First-principles data

## Nb₅TaZr₂O₁₂ (P1)
GGA-PBEsol results
directionally averaged hole effective mass (harmonic mean): 2.412 m_0
polycrystalline shear modulus in the Voigt-Reuss-Hill approximation: 63.18 GPa
aggregate Young's modulus Y (VRH): 165.3 GPa
highest zone-center phonon frequency of the computed cell: 763.0 1/cm
energy of mixing ΔE_mix (reference states: ZrNb₃O₆ and ZrTa₃O₆, both in space group R-3): -1.777 meV atom⁻¹
isotropic Poisson ratio (VRH): 0.308

## VRbF₆ (R-3m)
GGA-PBEsol results
directionally averaged hole effective mass (harmonic mean): 4.479 m_0

## Lu₂SrS₂H₄ (I4/mmm)
r²SCAN results
directionally averaged hole effective mass (harmonic mean): 0.523 m_0

## AgPS₃ (Immm)
r²SCAN results
remark: doubtful
directionally averaged hole effective mass (harmonic mean): 1.189 m_0

## SrMg₂S₃ (P-3m1)
GGA-PBEsol results
directionally averaged hole effective mass (harmonic mean): 0.463 m_0

## RbTaSBr4 (C2)
r²SCAN+D3(BJ) results
remark: doubtful
directionally averaged hole effective mass (harmonic mean): 1.896 m_0

## Zn₂BaP₂ (P-3m1)
rev-vdW-DF2 results
directionally averaged hole effective mass (harmonic mean): 0.184 m_0

## Bi₄S₄I₃Cl (P3m1)
r²SCAN+D3(BJ) results
remark: doubtful
directionally averaged hole effective mass (harmonic mean): 0.682 m_0

## Cd₂Mg₂SeS₃ (P1)
r²SCAN results
directionally averaged hole effective mass (harmonic mean): 0.695 m_0
highest zone-center phonon frequency of the computed cell: 356.3 1/cm
energy of mixing ΔE_mix (reference states: MgCdSe₂ and MgCdS₂, both in space group Pc): 11.35 meV atom⁻¹

## ordered Mo₀.₂₅W₀.₇₅O₃ (Pm)
GGA-PBEsol results
remark: doubtful
directionally averaged hole effective mass (harmonic mean): 1.592 m_0

## Al₃InAs₂Sb₂ (Pm)
r²SCAN results
directionally averaged hole effective mass (harmonic mean): 0.222 m_0
highest zone-center phonon frequency of the computed cell: 354.4 1/cm

## SrZnSO5 (C2/c)
r²SCAN results
directionally averaged hole effective mass (harmonic mean): 2.215 m_0

## RhYTe (F-43m)
r²SCAN results
directionally averaged hole effective mass (harmonic mean): 0.155 m_0
polycrystalline shear modulus in the Voigt-Reuss-Hill approximation: 48.78 GPa
aggregate Young's modulus Y (VRH): 126.9 GPa
C11: 177.5 GPa
C12: 70.12 GPa

## Bi₂Ba₂O₂Te₃ (C2/m)
GGA-PBEsol results
remark: doubtful
directionally averaged hole effective mass (harmonic mean): 0.314 m_0

## C₂INO (P-1)
DFT-LDA results
remark: doubtful
directionally averaged hole effective mass (harmonic mean): 1.740 m_0

## PbSr₂O₄ (Cmce)
GGA-PBEsol results
remark: doubtful
directionally averaged hole effective mass (harmonic mean): 0.753 m_0

## InAl2P2As (I-4m2)
DFT-LDA results
directionally averaged hole effective mass (harmonic mean): 0.246 m_0
polycrystalline shear modulus in the Voigt-Reuss-Hill approximation: 41.38 GPa
aggregate Young's modulus Y (VRH): 105.5 GPa
C11: 142.3 GPa
C12: 33.25 GPa

## GaAl₂In₂P₄As (Imm2)
r²SCAN results
directionally averaged hole effective mass (harmonic mean): 0.344 m_0
highest zone-center phonon frequency of the computed cell: 436.2 1/cm
energy of mixing ΔE_mix (reference states: In₂Al₃P₄As and In₂Ga₃P₄As, both in space group Imm2): -2.901 meV atom⁻¹

## ordered K₀.₅Li₁.₅O (Pn-3m)
GGA-PBEsol results
remark: doubtful
directionally averaged hole effective mass (harmonic mean): 4.485 m_0

## Ag2CdTiS2Se2 (Fmm2)
r²SCAN results
directionally averaged hole effective mass (harmonic mean): 0.906 m_0

## BiTlMg (F-43m)
TM results
remark: doubtful
directionally averaged hole effective mass (harmonic mean): 0.110 m_0

## K₃SbS₂Se₂ (Fmm2)
WC results
directionally averaged hole effective mass (harmonic mean): 1.272 m_0

## MgZnTh2N4 (Pmm2)
rVV10+SOC results
directionally averaged hole effective mass (harmonic mean): 1.435 m_0
polycrystalline shear modulus in the Voigt-Reuss-Hill approximation: 47.63 GPa
aggregate Young's modulus Y (VRH): 123.6 GPa
highest zone-center phonon frequency of the computed cell: 566.8 1/cm
energy of mixing ΔE_mix (reference states: MgThN₂ and ZnThN₂, both in space group Pmmn): -9.437 meV atom⁻¹
isotropic Poisson ratio (VRH): 0.297

## TlCl₂Br (Cm)
SCAN+rVV10 results
remark: doubtful
directionally averaged hole effective mass (harmonic mean): 2.783 m_0

## InGaV2O8 (C2/m)
r²SCAN+D3(BJ)-ATM results
remark: doubtful
directionally averaged hole effective mass (harmonic mean): 1.898 m_0

## CaPbWO6 (P312)
GGA-PBEsol results
remark: doubtful
directionally averaged hole effective mass (harmonic mean): 3.912 m_0

## ordered BaS₀.₂₅Se₀.₇₅ (R-3m)
r²SCAN results
directionally averaged hole effective mass (harmonic mean): 0.568 m_0

## AlYO3 (P21/m)
GGA-PBEsol results
remark: doubtful: two programs disagree under PBEsol
directionally averaged hole effective mass (harmonic mean): 1.337 m_0

## Rb7LiO4 (P-43m)
GGA-PBEsol results
directionally averaged hole effective mass (harmonic mean): 3.041 m_0
highest zone-center phonon frequency of the computed cell: 310.8 1/cm

## CuCsFr₂F₆ (Fm-3m)
r²SCAN results
directionally averaged hole effective mass (harmonic mean): 1.775 m_0
maximum site-projected spin moment: 1.222 μ_B

## NiC₂N₂Se₂ (C2/m)
AM05+U+SOC results
directionally averaged hole effective mass (harmonic mean): 0.715 m_0
maximum site-projected spin moment: 1.565 μ_B
maximum on-site orbital magnetic moment (absolute value): 0.180 μ_B

## Ga₄BP₅ (R3m)
r²SCAN+D3(BJ)-ATM results
directionally averaged hole effective mass (harmonic mean): 0.235 m_0